Relaxed structures from a DFT study of a free-standing (111) film of 6 cation layers cut from monoclinic (P21/c) ZrO2; bare, doped with 2 Y for Zr and 1 O vacancy per 49 Å² cell

They can include metastable forms, forms that only their symmetry keeps from distorting, and reference structures, such as a clean host or a free molecule. Many lattices were held, and may come from another functional. Learned potentials proposed many of the starting structures, and made any amorphous part.

A film (47 O, 2 Y and 22 Zr atoms), relaxed in r2SCAN+rVV10:
71
Lattice="7.3283 0 0 -3.1496 6.743 0 0 0 30.3" pbc="T T F"
O -1.185 6.149 6.985
O -0.349 1.271 7.32
O 1.743 5.47 7.25
O 3.46 2.111 7.502
Zr 1.629 1.108 7.932
Zr 5.22 0.708 7.989
Zr -0.159 4.911 8.182
Zr 3.175 4.164 8.253
O 1.263 3.281 8.596
O 5.242 4.16 8.637
O 0.12 6.704 9.111
O 3.1 6.021 9.256
O 5.485 1.674 9.779
O 1.098 1.021 9.984
O 3.26 3.462 10.204
O -0.177 4.456 10.391
Zr 5.284 3.467 10.719
Zr 1.345 2.996 10.834
Zr 6.542 0.267 11.007
Zr -0.503 6.562 11.124
O -2.401 5.573 11.454
O 1.491 6.603 11.646
O -0.484 2.26 11.843
O 2.369 1.572 12.114
O 1.822 4.026 12.562
O 4.685 3.312 12.804
O -0.437 5.673 13.086
O 6.61 -0.001 13.248
Zr 1.556 5.757 13.621
Zr -2.357 5.283 13.687
Zr 2.814 2.592 13.849
Zr 6.235 2.105 13.902
O 4.335 1.133 14.283
O 0.891 2.214 14.463
O 3.105 4.553 14.71
O -1.388 3.832 14.969
O -1.907 6.325 15.405
O 0.958 5.624 15.682
O 6.301 1.237 15.899
O 2.875 2.297 16.078
Zr 0.954 1.34 16.445
Zr 4.403 0.845 16.524
Zr -0.914 4.864 16.675
Zr 2.508 4.403 16.791
O 0.606 3.443 17.133
O 4.506 4.492 17.329
O 2.522 0.119 17.51
O 2.225 6.139 17.841
O 4.767 1.835 18.288
O 0.368 1.172 18.489
O 2.585 3.523 18.767
O -0.852 4.622 18.944
Zr 4.579 3.613 19.308
Zr 0.677 3.15 19.463
Zr -1.218 6.74 19.475
Zr 5.753 0.437 19.591
O 4.294 5.767 20.042
O 0.669 6.72 20.239
O 6.118 2.4 20.314
O 1.622 1.584 20.717
O 1.049 4.094 21.164
O 3.984 3.511 21.338
O 5.916 0.215 21.789
Zr 4.033 5.371 22.156
Y 0.723 5.954 22.414
Y 5.706 2.339 22.491
Zr 2.073 2.666 22.484
O -1.403 5.204 22.662
O 3.655 1.418 23.051
O 0.375 2.228 23.315
O 2.519 4.632 23.288

A film (47 O, 2 Y and 22 Zr atoms), relaxed in r2SCAN+rVV10:
71
Lattice="7.3283 0 0 -3.1496 6.743 0 0 0 30.4" pbc="T T F"
O -1.155 6.099 7.024
O 1.773 5.419 7.291
O -0.319 1.218 7.361
O 3.49 2.061 7.542
Zr 5.25 0.657 8.032
Zr 1.66 1.057 7.972
Zr -0.129 4.861 8.221
Zr 3.204 4.113 8.294
O 1.292 3.23 8.636
O 5.271 4.113 8.679
O 0.149 6.654 9.151
O 3.126 5.969 9.301
O 5.517 1.626 9.819
O 1.126 0.97 10.023
O 3.289 3.406 10.244
O -0.148 4.407 10.431
Zr 5.312 3.418 10.763
Zr 1.372 2.945 10.872
Zr 6.571 0.218 11.05
Zr -0.476 6.511 11.163
O -2.373 5.523 11.495
O 1.517 6.559 11.688
O -0.456 2.212 11.886
O 2.391 1.519 12.156
O 1.856 3.979 12.597
O 4.715 3.265 12.849
O -0.407 5.616 13.123
O 3.491 6.694 13.289
Zr -2.325 5.236 13.735
Zr 1.584 5.708 13.658
Zr 6.265 2.06 13.948
Zr 2.838 2.545 13.884
O 4.356 1.085 14.321
O 0.916 2.179 14.509
O 3.132 4.506 14.75
O -1.369 3.782 15.027
O -1.862 6.284 15.447
O 0.976 5.569 15.713
O 6.329 1.162 15.926
O 2.898 2.254 16.114
Zr 4.414 0.802 16.546
Zr 0.974 1.292 16.495
Zr -0.883 4.829 16.733
Zr 2.534 4.344 16.819
O 0.637 3.399 17.188
O 4.526 4.47 17.375
O 2.55 0.088 17.572
O 2.214 6.078 17.865
O 4.852 1.827 18.273
O 0.376 1.113 18.52
O 2.635 3.457 18.811
O -0.831 4.589 18.999
Zr 4.615 3.585 19.342
Zr 0.729 3.127 19.532
Zr 5.789 0.393 19.551
Zr -1.204 6.718 19.56
O 4.273 5.7 20.053
O 3.852 0.048 20.268
O 6.134 2.362 20.352
O 1.573 1.566 20.749
O 1.113 4.151 21.166
O 4.16 3.484 21.484
O 5.96 0.221 21.758
Zr 4.07 5.398 22.191
Zr 5.626 2.146 22.395
Y 0.782 5.951 22.462
Y 2.045 2.66 22.639
O -1.395 5.732 22.604
O 3.924 1.38 23.193
O -0.066 2.465 23.34
O 2.569 4.763 23.376

A film (47 O, 2 Y and 22 Zr atoms), relaxed in r2SCAN+rVV10:
71
Lattice="7.3283 0 0 -3.1496 6.743 0 0 0 30.5" pbc="T T F"
O -1.231 6.14 6.99
O 1.711 5.47 7.249
O -0.381 1.294 7.319
O 3.424 2.106 7.507
Zr 1.596 1.105 7.932
Zr 5.193 0.707 7.985
Zr -0.192 4.902 8.18
Zr 3.145 4.168 8.254
O 1.239 3.282 8.601
O 5.218 4.133 8.634
O 0.092 6.69 9.106
O 3.109 6.038 9.227
O 5.427 1.654 9.794
O 1.073 1.02 9.985
O 3.224 3.513 10.218
O -0.213 4.441 10.4
Zr 5.256 3.45 10.716
Zr 1.321 2.986 10.837
Zr 6.513 0.25 11.009
Zr -0.526 6.559 11.119
O -2.417 5.566 11.452
O 1.479 6.526 11.626
O -0.506 2.225 11.847
O 2.427 1.596 12.06
O 1.718 3.971 12.617
O 4.669 3.299 12.805
O -0.479 5.788 13.118
O 3.425 6.7 13.262
Zr 1.532 5.731 13.623
Zr -2.368 5.247 13.669
Zr 6.23 2.081 13.928
Zr 2.804 2.541 13.853
O 4.354 1.122 14.31
O 0.918 2.023 14.44
O 3.1 4.482 14.699
O -1.255 3.866 14.873
O -2.086 6.199 15.49
O 0.963 5.609 15.674
O 6.273 1.404 15.997
O 2.856 2.229 16.108
Zr 0.981 1.243 16.438
Zr 4.409 0.799 16.591
Zr -0.92 4.822 16.678
Zr 2.549 4.386 16.767
O 0.679 3.405 17.108
O 4.55 4.209 17.305
O -0.614 6.736 17.483
O 2.418 6.162 17.683
O 0.465 1.204 18.53
O 4.504 1.655 18.567
O 2.551 3.761 18.88
O -0.831 4.46 18.892
Zr 0.687 3.08 19.254
Zr 4.59 3.525 19.341
Y 5.958 0.29 19.647
Y -0.999 6.67 19.712
O 4.436 5.577 20.211
O -1.027 2.465 20.527
O 0.995 6.01 20.499
O 1.77 1.965 20.704
O 4.05 3.315 21.403
O 6.077 0.144 22.184
O -1.109 6.202 22.156
Zr 4.324 5.225 22.274
Zr 5.803 2.303 22.549
Zr 2.262 2.43 22.53
Zr 0.943 6.062 22.45
O 2.2 4.474 22.903
O 3.923 1.278 23.16
O 0.39 2.274 23.172
O 5.303 3.989 23.51

A film (47 O, 2 Y and 22 Zr atoms), relaxed in r2SCAN+rVV10:
71
Lattice="7.3283 0 0 -3.1496 6.743 0 0 0 30.6" pbc="T T F"
O -1.2 6.122 6.978
O 1.737 5.448 7.24
O -0.356 1.262 7.312
O 3.451 2.086 7.497
Zr 1.622 1.084 7.922
Zr 5.216 0.686 7.98
Zr 3.17 4.146 8.246
Zr -0.167 4.884 8.171
O 1.26 3.259 8.589
O 5.239 4.124 8.626
O 0.116 6.673 9.099
O 3.114 6.009 9.233
O 5.464 1.642 9.78
O 1.093 0.997 9.974
O 3.25 3.47 10.204
O -0.188 4.425 10.387
Zr 5.278 3.434 10.713
Zr 1.339 2.967 10.821
Zr 6.538 0.237 11.002
Zr -0.505 6.536 11.112
O -2.399 5.547 11.446
O 1.497 6.538 11.626
O -0.483 2.218 11.84
O 2.414 1.564 12.068
O 1.768 3.971 12.582
O 4.689 3.281 12.796
O -0.447 5.718 13.095
O 3.451 6.695 13.251
Zr 1.558 5.719 13.61
Zr -2.348 5.237 13.671
Zr 2.813 2.542 13.833
Zr 6.248 2.072 13.918
O 4.347 1.108 14.293
O 0.921 2.075 14.447
O 3.115 4.485 14.687
O -1.297 3.832 14.91
O -1.984 6.241 15.445
O 0.988 5.596 15.668
O 6.292 1.283 15.947
O 2.867 2.245 16.096
Zr 4.385 0.798 16.522
Zr 0.977 1.253 16.452
Zr -0.921 4.828 16.695
Zr 2.53 4.347 16.758
O 0.632 3.396 17.088
O 4.531 4.313 17.275
O 2.573 0.023 17.502
O 2.325 6.14 17.758
O 4.695 1.719 18.423
O 0.384 1.06 18.515
O 2.62 3.686 18.796
O -0.957 4.516 18.978
Zr 4.538 3.533 19.334
Y 0.647 3.084 19.365
Zr 5.952 0.335 19.468
Y -1.087 6.632 19.722
O 4.196 5.702 20.246
O 6.168 2.183 20.54
O 1.107 6.313 20.47
O 1.86 1.845 20.778
O 4.093 3.354 21.401
O -1.068 5.916 22.062
Zr 4.277 5.228 22.353
Zr 0.951 6.106 22.431
O 6.106 0.156 22.591
Zr 5.739 2.277 22.6
Zr 2.245 2.472 22.55
O 2.147 4.496 22.768
O 0.345 2.412 23.129
O 3.818 1.262 23.187
O 5.083 3.919 23.622

A film (47 O, 2 Y and 22 Zr atoms), relaxed in r2SCAN+rVV10:
71
Lattice="7.3283 0 0 -3.1496 6.743 0 0 0 30.5" pbc="T T F"
O -1.143 6.13 6.997
O 1.78 5.451 7.249
O -0.32 1.248 7.323
O 3.5 2.093 7.506
Zr 1.653 1.09 7.936
Zr 5.241 0.699 7.991
Zr 3.21 4.143 8.244
Zr -0.112 4.898 8.195
O 1.31 3.262 8.598
O 5.284 4.138 8.634
O 0.17 6.686 9.129
O 3.118 5.988 9.263
O 5.505 1.64 9.782
O 1.118 0.986 9.96
O 3.305 3.477 10.215
O -0.128 4.437 10.401
Zr 5.331 3.454 10.703
Zr 1.413 2.975 10.846
Zr 6.593 0.213 10.994
Zr -0.454 6.547 11.147
O -2.33 5.551 11.467
O 1.542 6.641 11.746
O -0.436 2.221 11.787
O 2.385 1.548 12.055
O 1.753 4.017 12.618
O 4.777 3.308 12.804
O -0.396 5.759 13.197
O 3.538 6.703 13.261
Zr 1.621 5.718 13.688
Zr 6.319 2.099 13.766
Zr -2.302 5.242 13.752
Y 2.851 2.501 13.943
O 0.742 2.071 14.62
O 4.72 1.085 14.675
O 3.135 4.596 14.805
O -1.368 3.696 15.055
O -1.867 6.189 15.503
O 0.935 5.546 15.811
O 2.874 2.285 16.289
Zr 4.22 0.752 16.718
Y 0.912 1.236 16.655
Zr -0.935 4.77 16.748
Zr 2.524 4.395 16.834
O 0.617 3.434 17.318
O 4.526 4.359 17.405
O 2.708 6.425 17.546
O -0.557 6.732 17.725
O 4.826 1.809 18.385
O 0.481 1.195 18.836
O 2.555 3.885 18.928
O -0.872 4.545 19.105
Zr 4.59 3.6 19.384
Zr 0.733 3.185 19.539
Zr 5.971 0.413 19.624
Zr -1.139 6.68 19.836
O 4.33 5.708 20.125
O 0.939 6.526 20.218
O 6.141 2.331 20.504
O 2.006 1.816 20.682
O 4.045 3.478 21.419
O 0.91 4.062 21.373
O 6.035 0.11 21.887
O -1.084 6.079 21.88
Zr 1.013 5.97 22.239
Zr 4.335 5.248 22.344
Zr 2.102 2.673 22.525
Zr 5.71 2.289 22.569
O 3.89 1.293 23
O 0.357 2.024 23.177
O 2.439 4.674 23.253
O 5.417 4.013 23.503

A film (47 O, 2 Y and 22 Zr atoms), relaxed in r2SCAN+rVV10:
71
Lattice="7.3283 0 0 -3.1496 6.743 0 0 0 30.5" pbc="T T F"
O -1.326 6.109 6.992
O 1.653 5.455 7.224
O -0.444 1.353 7.295
O 3.352 2.084 7.482
Zr 5.137 0.702 7.937
Zr 1.529 1.091 7.914
Zr 3.09 4.162 8.24
Zr -0.245 4.872 8.158
O 1.211 3.275 8.602
O 5.182 4.042 8.6
O 3.168 6.076 9.111
O 0.054 6.65 9.069
O 5.254 1.57 9.79
O 1.08 1.034 9.978
O 3.166 3.633 10.24
O -0.256 4.411 10.377
Zr 5.229 3.406 10.654
Zr 6.47 0.212 10.945
Zr 1.299 2.967 10.859
Zr -0.517 6.557 11.092
O -2.406 5.568 11.38
O 1.489 6.296 11.571
O -0.547 2.16 11.697
O 2.565 1.633 11.986
O 4.664 3.356 12.771
O 1.458 3.789 12.837
O -0.521 5.846 13.115
O 3.391 6.614 13.193
Zr -2.417 5.218 13.521
Zr 1.507 5.704 13.637
Y -0.953 2.123 13.928
Zr 2.823 2.455 13.899
O 4.342 1.049 14.313
O 1.155 1.463 14.454
O 3.148 4.507 14.71
O -1.327 4.21 15.004
O 1.04 5.568 15.764
O 6.26 1.5 16.065
O 3.009 2.324 16.187
Zr 4.476 0.825 16.583
Y 1.009 1.31 16.649
Zr 2.669 4.384 16.83
Zr -0.713 4.711 16.851
O 0.769 3.41 17.293
O 4.642 4.494 17.38
O -0.61 6.651 17.553
O 2.46 6.176 17.822
O 4.787 1.759 18.452
O 0.486 1.132 18.817
O 2.668 3.637 18.878
O -0.764 4.477 19.095
Zr 4.655 3.539 19.401
Zr 0.819 3.098 19.574
Zr 5.954 0.366 19.651
Zr -1.126 6.616 19.802
O 4.353 5.642 20.124
O 0.918 6.499 20.266
O 6.194 2.311 20.538
O 1.974 1.704 20.733
O 4.053 3.403 21.413
O 1.001 4.012 21.359
O 6.041 0.051 21.899
O -1.075 5.978 21.866
Zr 4.34 5.183 22.335
Zr 1.008 5.915 22.257
Zr 5.728 2.231 22.585
Zr 2.134 2.609 22.56
O 3.891 1.233 23.022
O 0.371 1.994 23.2
O 2.456 4.613 23.274
O 5.416 3.952 23.508

A film (47 O, 2 Y and 22 Zr atoms), relaxed in r2SCAN+rVV10:
71
Lattice="7.3283 0 0 -3.1496 6.743 0 0 0 30.5" pbc="T T F"
O -1.3 6.06 6.992
O 1.666 5.398 7.226
O -0.426 1.282 7.297
O 3.37 2.03 7.483
Zr 5.154 0.642 7.937
Zr 1.549 1.037 7.92
Zr 3.101 4.101 8.238
Zr -0.228 4.823 8.163
O 1.219 3.218 8.598
O 5.197 3.992 8.593
O 3.171 6.007 9.123
O 0.063 6.603 9.081
O 5.285 1.514 9.783
O 1.09 0.982 9.985
O 3.177 3.552 10.233
O -0.232 4.363 10.382
Zr 5.246 3.35 10.64
Zr 6.492 0.16 10.947
Zr 1.308 2.918 10.867
Zr -0.511 6.51 11.108
O -2.381 5.501 11.367
O 1.494 6.28 11.584
O -0.535 2.113 11.705
O 2.515 1.572 12.033
O 4.619 3.271 12.708
O 1.457 3.75 12.85
O -0.513 5.82 13.154
O 3.428 6.56 13.173
Zr 4.928 5.109 13.502
Zr 1.533 5.674 13.64
Y -0.892 2.034 13.931
Zr 2.873 2.455 13.904
O 4.396 1.075 14.364
O 1.212 1.443 14.598
O 3.153 4.476 14.683
O -1.385 3.99 14.898
O 1.103 5.616 15.732
O 6.454 1.158 16.089
O 3 2.372 16.19
Zr 4.494 0.851 16.594
Zr 1.072 1.443 16.678
Zr 2.642 4.444 16.836
Y -0.764 4.79 16.787
O 0.768 3.349 17.261
O 4.504 4.692 17.438
O 2.488 0.159 17.513
O 2.169 6.149 17.958
O 4.932 1.92 18.331
O 0.422 1.174 18.719
O 2.642 3.583 18.855
O -0.785 4.614 19.117
Zr 4.615 3.648 19.378
Zr 0.745 3.18 19.549
Zr 5.894 0.45 19.643
Zr -1.19 6.703 19.778
O 4.269 5.733 20.122
O 3.975 0.018 20.299
O 6.15 2.418 20.522
O 1.789 1.769 20.749
O 1.024 4.175 21.274
O 3.989 3.486 21.392
O -1.14 6.038 21.848
O 5.979 0.166 21.899
Zr 4.258 5.279 22.322
Zr 0.93 6.042 22.253
Zr 2.053 2.733 22.538
Zr 5.636 2.339 22.566
O 3.797 1.34 23.018
O 0.283 2.171 23.186
O 2.376 4.728 23.266
O 5.308 4.048 23.508

A film (47 O, 2 Y and 22 Zr atoms), relaxed in r2SCAN+rVV10:
71
Lattice="7.3283 0 0 -3.1496 6.743 0 0 0 30.5" pbc="T T F"
O -1.35 6.089 7.006
O -0.473 1.36 7.314
O 1.633 5.436 7.253
O 3.328 2.072 7.507
Zr 1.497 1.077 7.919
Zr 5.111 0.699 7.974
Zr -0.264 4.854 8.166
Zr 3.067 4.147 8.273
O 1.197 3.259 8.633
O 5.16 4.025 8.628
O 3.17 6.064 9.115
O 0.04 6.626 9.082
O 5.208 1.544 9.831
O 1.051 1.013 9.962
O 3.14 3.649 10.3
O -0.268 4.393 10.39
Zr 5.215 3.413 10.684
Zr 1.265 2.94 10.873
Zr 6.503 0.172 10.953
Zr -0.509 6.519 11.102
O -2.363 5.575 11.43
O 1.534 6.204 11.603
O -0.566 2.133 11.669
O 2.476 1.592 11.957
O 4.751 3.391 12.806
O 1.254 3.689 12.996
O -0.456 5.907 13.167
O 3.481 6.673 13.204
Zr -2.307 5.329 13.724
Zr 1.564 5.694 13.654
Y 2.999 2.532 13.83
Y -0.958 2.151 13.856
O 4.498 1.018 14.412
O 3.144 4.61 14.761
O -1.298 3.968 15.019
O -1.872 6.47 15.472
O 0.986 5.603 15.79
O 6.47 1.366 16.032
O 2.76 2.241 16.113
Zr 4.523 0.826 16.554
Zr -0.878 4.888 16.745
Zr 1.023 1.265 16.767
Zr 2.54 4.389 16.8
O 0.63 3.416 17.224
O 4.536 4.439 17.358
O 2.576 0.072 17.721
O 2.383 6.176 17.832
O 4.834 1.816 18.363
O 0.419 1.15 18.725
O 2.587 3.595 18.827
O -0.845 4.558 19.047
Zr 4.592 3.578 19.337
Zr 0.71 3.169 19.508
Zr 5.884 0.396 19.641
Zr -1.174 6.658 19.801
O 4.273 5.688 20.098
O 0.857 6.615 20.28
O 6.142 2.356 20.492
O 1.818 1.743 20.708
O 0.972 4.104 21.273
O 3.988 3.437 21.369
O 5.985 0.107 21.898
O -1.136 5.994 21.869
Zr 4.265 5.22 22.305
Zr 0.943 5.968 22.258
Zr 5.636 2.281 22.546
Zr 2.046 2.668 22.509
O 3.804 1.281 22.991
O 0.283 2.098 23.166
O 2.372 4.66 23.245
O 5.305 3.983 23.494
